Computed values

| Compound | Symmetry | System | Method | Remark | Result |
|---|---|---|---|---|---|
| monoclinic HfO2 | P21/c | interstitial F next to interstitial H, net spin 1 μB at charge -1 and 0 μB at charge -2, in a metastable form at charge -1 | r²SCAN + one-dimensional multiphonon theory with HSE06 coupling | one charge is never the lowest (negative U); the pair isn't bound at some charges; from an extrapolated curve; depends on where the coupling is taken; such values missed their lab check badly, and real capture can be far faster | σn (direct multiphonon, 300 K, q = -1) 4.1e-19 cm² |
| β-N4Si3 | - | iridium interstitial defect (Ir_i), net spin 1 μB at charge -2 and 0 μB at charge -3, in a metastable form at charge -2 | HSE06 + one-dimensional multiphonon theory | one charge is never the lowest (negative U); the carrier changes its orbital on the way; the repulsion is overstated; depends on where the coupling is taken; such values missed their lab check badly, and real capture can be far faster | σn (direct multiphonon, 300 K, q = -2) 3e-22 cm²; σn (direct multiphonon, 150 K, q = -2) 3.8e-24 cm²; σn (direct multiphonon, 450 K, q = -2) 2.9e-21 cm²; direct multiphonon electron capture coefficient at 300 K for the defect in charge state -2 4.2e-15 cm³/s; thermal activation energy of σn near 300 K, electron capture at q = -2 0.15 eV |